Computed values

We ran r2SCAN-D4//ωB97X-D3(BJ) on the gas-phase dissociative ionization e⁻ + Ru(CO)3(NCMe) → Ru(CO)3 + MeCN⁺ + 2 e⁻ (NCMe: acetonitrile) (remark: not checked against measurements) and found that its thermodynamic threshold energy at 0 K is 13.21 eV.